DFT results

hexagonal GaN, Cd_Ga–Ge_Ga, charge +1, spin 1/2, about C1 symmetry, nucleus: Ga with 4 N at 1.92 to 1.97 Å, 1.94 Å from the atom with the most spin | hybrid DFT (HSE06) | nuclear quadrupole coupling constant (NQCC) of gallium-69 -14.1 MHz | EFG asymmetry parameter η 0.54 | net unpaired spin inside the atomic Voronoi polyhedron -0.005 electrons | s-orbital spin population in the atom's PAW sphere -0.005 electrons | site-projected net spin of p character (PAW sphere) -0.008 electrons | d contribution to the site's PAW-sphere spin magnetisation 0.008 electrons